First-principles data

We ran r²SCAN on K5ScO4 in Pmmn and found that its highest phonon frequency is 580 cm-1, its highest longitudinal phonon frequency at gamma is 580 cm-1, its mean phonon frequency is 224 cm-1, its Debye temperature of the mean phonon frequency is 430 K, its widest phonon gap is 120 cm-1 and its zero point energy is 41.6 meV/atom.
We ran r²SCAN on O3 Pd1 Sr1 in Cmcm and found that its highest phonon frequency is 618 cm-1, its highest longitudinal phonon frequency at gamma is 618 cm-1, its mean phonon frequency is 342 cm-1, its Debye temperature of the mean phonon frequency is 656 K, its widest phonon gap is 0 cm-1 and its zero point energy is 63.6 meV/atom.
When Al8SbAs7 in F-43m is calculated with r²SCAN, the highest phonon frequency is 394 cm-1, the mean phonon frequency is 233 cm-1, the Debye temperature of the mean phonon frequency is 448 K, the widest phonon gap is 101 cm-1, the zero point energy is 43.4 meV/atom and the isochoric specific heat at 298 K is 0.409 J/(g K).
When Ca1 Mg5 Se6 in C2/m is calculated with r²SCAN, the highest phonon frequency is 322 cm-1, the highest longitudinal phonon frequency at gamma is 322 cm-1, the mean phonon frequency is 162 cm-1, the Debye temperature of the mean phonon frequency is 311 K, the widest phonon gap is 0 cm-1 and the zero point energy is 30.2 meV/atom.
When La2 O6 Rh1 Sc1 in P2_1/c is calculated with r²SCAN, the highest phonon frequency is 688 cm-1, the mean phonon frequency is 320 cm-1, the Debye temperature of the mean phonon frequency is 613 K, the widest phonon gap is 45 cm-1, the zero point energy is 59.4 meV/atom and the isochoric specific heat at 298 K is 0.383 J/(g K).
We ran r²SCAN on O17 Sr5 Ta5 in Pnnm (remark: has imaginary modes; may be too low, without LO-TO splitting) and found that its highest phonon frequency is 884 cm-1.
We ran r²SCAN on K3 O4 Pt2 in Cmcm (remark: may be too low, without LO-TO splitting) and found that its highest phonon frequency is 601 cm-1.
We ran r2SCAN+rVV10 on Mn1 Na6 Te4 in P6_3mc and found that its highest phonon frequency is 219 cm-1, its highest longitudinal phonon frequency at gamma is 219 cm-1, its mean phonon frequency is 117 cm-1, its Debye temperature of the mean phonon frequency is 225 K, its widest phonon gap is 13 cm-1 and its zero point energy is 21.8 meV/atom.
We ran r2SCAN+rVV10 on Br3 In1 Pb1 in P2_1/m and found that its highest phonon frequency is 160 cm-1, its highest longitudinal phonon frequency at gamma is 160 cm-1, its mean phonon frequency is 69 cm-1, its Debye temperature of the mean phonon frequency is 132 K, its widest phonon gap is 0 cm-1 and its zero point energy is 12.8 meV/atom.
We ran r²SCAN on Cu2 Pr1 Si2 in I4/mmm and found that its highest phonon frequency is 391 cm-1, its mean phonon frequency is 202 cm-1, its Debye temperature of the mean phonon frequency is 387 K, its widest phonon gap is 97 cm-1, its zero point energy is 37.6 meV/atom and its isochoric specific heat at 298 K is 0.351 J/(g K).
We ran r2SCAN+rVV10 on Hg1 Te3 Zn2 in Cc and found that its highest phonon frequency is 199 cm-1, its highest longitudinal phonon frequency at gamma is 199 cm-1, its mean phonon frequency is 113 cm-1, its Debye temperature of the mean phonon frequency is 218 K, its widest phonon gap is 20 cm-1 and its zero point energy is 21.1 meV/atom.
When ordered CdTe0.5Se0.5 in I-42d is calculated with r2SCAN+rVV10, the highest phonon frequency is 197 cm-1, the highest longitudinal phonon frequency at gamma is 197 cm-1, the mean phonon frequency is 112 cm-1, the Debye temperature of the mean phonon frequency is 215 K, the widest phonon gap is 9 cm-1 and the zero point energy is 20.8 meV/atom. In the lab, CdTe0.5Se0.5 (alloy, wurtzite, P63mc) shows a zone-centre LO phonon of 194 cm⁻¹ (single crystal, 300 K, CdSe-like mode, average of A1 and E1, far-infrared reflectivity).
We ran r2SCAN+rVV10 on Ag1 Au1 Ga2 Te4 in I-4 (remark: may be too low, without LO-TO splitting) and found that its highest phonon frequency is 214 cm-1.
We ran r²SCAN on Ge1 In1 Ir1 O6 in P-31c (remark: may be too low, without LO-TO splitting) and found that its highest phonon frequency is 721 cm-1.
When C2H8Cl2MnN4O2 in Iba2 is calculated with r2SCAN+rVV10, the highest phonon frequency is 3644 cm-1, the highest longitudinal phonon frequency at gamma is 3644 cm-1, the mean phonon frequency is 1034 cm-1, the Debye temperature of the mean phonon frequency is 1983 K, the widest phonon gap is 1667 cm-1 and the zero point energy is 192.2 meV/atom.
We ran r²SCAN on sodalite-type Cd4Al6O12Te and found that its highest phonon frequency is 896 cm-1, its highest longitudinal phonon frequency at gamma is 889 cm-1, its mean phonon frequency is 403 cm-1, its Debye temperature of the mean phonon frequency is 773 K, its widest phonon gap is 42 cm-1 and its zero point energy is 75.0 meV/atom.
We ran r²SCAN on F4 K1 Sm1 in Pnma and found that its highest phonon frequency is 437 cm-1, its highest longitudinal phonon frequency at gamma is 436 cm-1, its mean phonon frequency is 234 cm-1, its Debye temperature of the mean phonon frequency is 449 K, its widest phonon gap is 0 cm-1 and its zero point energy is 43.6 meV/atom.
When Ba1 O24 P6 Sn4 in R-3 is calculated with r²SCAN, the highest phonon frequency is 1264 cm-1, the highest longitudinal phonon frequency at gamma is 1264 cm-1, the mean phonon frequency is 494 cm-1, the Debye temperature of the mean phonon frequency is 947 K, the widest phonon gap is 313 cm-1 and the zero point energy is 91.8 meV/atom.
When F8 La1 Sb1 in P2_1/m is calculated with r²SCAN, the highest phonon frequency is 715 cm-1, the highest longitudinal phonon frequency at gamma is 715 cm-1, the mean phonon frequency is 280 cm-1, the Debye temperature of the mean phonon frequency is 538 K, the widest phonon gap is 111 cm-1 and the zero point energy is 52.1 meV/atom.
When YSb3S6 in P21/m is calculated with r2SCAN+rVV10, the highest phonon frequency is 364 cm-1, the highest longitudinal phonon frequency at gamma is 361 cm-1, the mean phonon frequency is 181 cm-1, the Debye temperature of the mean phonon frequency is 348 K, the widest phonon gap is 8 cm-1 and the zero point energy is 33.7 meV/atom.
When α-PbO in P4/nmm is calculated with r2SCAN+rVV10, the highest phonon frequency is 496 cm-1, the highest longitudinal phonon frequency at gamma is 491 cm-1, the mean phonon frequency is 222 cm-1, the Debye temperature of the mean phonon frequency is 426 K, the widest phonon gap is 38 cm-1 and the zero point energy is 41.3 meV/atom.
We ran r²SCAN on B33 HfPt in Cmcm and found that its highest phonon frequency is 165 cm-1, its mean phonon frequency is 113 cm-1, its Debye temperature of the mean phonon frequency is 218 K, its widest phonon gap is 0 cm-1, its zero point energy is 21.1 meV/atom and its isochoric specific heat at 298 K is 0.130 J/(g K).
We ran r²SCAN on Ca3 Ga2 P4 in C2/c and found that its highest phonon frequency is 386 cm-1, its highest longitudinal phonon frequency at gamma is 386 cm-1, its mean phonon frequency is 204 cm-1, its Debye temperature of the mean phonon frequency is 391 K, its widest phonon gap is 0 cm-1 and its zero point energy is 37.9 meV/atom.
We ran r²SCAN on CuF3 in P6322 and found that its highest phonon frequency is 578 cm-1, its highest longitudinal phonon frequency at gamma is 578 cm-1, its mean phonon frequency is 316 cm-1, its Debye temperature of the mean phonon frequency is 607 K, its widest phonon gap is 0 cm-1 and its zero point energy is 58.8 meV/atom.